A substrate-free layer, 1.9 nm thick, parallel to the (110) plane of ruthenium aluminide [Pm-3m, No. 221] (9-layer slab) was studied in RPBE on rescaled r²SCAN geometries (remark: functionals differ widely on its moments), where its N(E_F) equals 0.951 states/(eV atom).